First-principles data

We ran BEEF-vdW on rescaled rev-vdW-DF2 geometries on outward diffusion of N at the Rh(111) surface (the most weakly bound atom of an adsorbed layer of 10.6 N atoms/nm² (6 per cell), with the others left on the surface, from its most stable site 2.15 to 4.3 Å deep to that up to 2.15 Å deep) (remark: not checked against measurements) and found that its energy barrier for the entire pathway, neglecting zero-point vibrational energy is 0.96 eV.
We ran HSE06-D3(BJ)//r²SCAN+rVV10 on the reaction PH3(g) + Cl* → PH2* + HCl(g) (exchange with a surface group; the two bonds swap partners) at a surface Ge atom next to Si on Si(001) surface with a 2×1 surface unit cell and Cl termination (slab model with a 2.36 nm² lateral cell) (remark: not checked against measurements; includes a rearrangement after desorption) and found that its energetic span δE, max(Ej − Ei) with state j after state i, desorption included is 0.62 eV.
We ran HSE06-D3(BJ)//r²SCAN+rVV10 with a CCSD(T) cluster correction on the etch step (*O)Si(OH)3 + H3PO4(g) → *OH + Si(OH)3(OPO(OH)2)(g) (H3PO4 breaking the last Si-O back bond; once the site has reacted with 2 H2O) on α-cristobalite SiO2(101) surface with 4.9 single silanols/nm² (simulation box with 1.63 nm² in-plane area) (remark: r2SCAN+rVV10 missed its lab check on barriers; a better way to the gas may need less) and found that its maximum energy increase from any state to any later state along the reaction path, counting desorption is 2.00 eV.
We ran ωB97M-V//r²SCAN+rVV10 on the etch step *Hf + *OH + HF(g) + NH3(g) → *Hf-F + H2O(g) + NH3(g) (HF turning OH into H2O, with NH3 as the proton's relay) on hydroxylated (-111)-oriented monoclinic HfO2 bearing 2.3 terminal hydroxyls and 2.3 bridging hydroxyls (OH) per nm² (periodic surface cell, 1.31 nm² in area) (remark: not checked against measurements; no saddle was found; the barrier from the intact adsorbed state is unknown) and found that its highest overall barrier between any state and a later state, with the desorption step counted is 1.85 eV.
We ran rev-vdW-DF2 on outward hopping of atomic hydrogen at the Si-terminated C54-type TiSi2(111) surface (axes a < b < c, the most weakly bound atom of an adsorbed layer of 10.3 H atoms/nm² (7 per cell), with the others left on the surface, from its most stable site up to 2.15 Å deep to that on the surface) (remark: not checked against measurements; the clean surface is partly reconstructed; the shallow and deep sites lie at nearly one depth; the layer reconstructs the surface, and other reconstructions may be lower) and found that its energy barrier for the entire pathway, neglecting zero-point vibrational energy is 0.43 eV, its zero-point energy correction to the barrier is -0.03 eV and its frequency prefactor evaluated at 300 °C is 9e+12 s⁻¹.
When the etch step *TiCl + *O + HF(g) + HF(g) → *TiCl-F + *O-H + HF(g) (HF splitting its H-F bond over TiCl and O, with a second HF as the proton's relay) on chlorinated rutile TiO2(110), with 2.6 terminal Cl and 2.6 bridging Cl per nm² (1.15 nm² cell) is calculated with rev-vdW-DF2//r²SCAN+rVV10 (remark: not checked against measurements; includes the strain of a crowded layer; no saddle was found; other bonds change too; sensitive to the slab's thickness; the barrier from the intact adsorbed state is unknown), the highest overall barrier between any state and a later state, with the desorption step counted is 0.59 eV.
We ran r²SCAN+rVV10 on rescaled rev-vdW-DF2 geometries on inward transport of atomic hydrogen at the ScSi (010) facet terminated by scandium (axes c < a < b, 1.7 H atoms/nm², from its most stable site up to 2.15 Å deep to that 2.15 to 4.3 Å deep) (remark: not checked against measurements; run without spin, though it may be magnetic) and found that its energy barrier for the entire pathway, neglecting zero-point vibrational energy is 0.28 eV.
When inward diffusion of C at the Si-terminated Mo3Si(110) surface (1.5 C atoms/nm², from its most stable site up to 2.15 Å deep to that 2.15 to 4.3 Å deep) is calculated with BEEF-vdW on rescaled rev-vdW-DF2 geometries (remark: not checked against measurements), the energy barrier for the entire pathway, neglecting zero-point vibrational energy is 1.66 eV.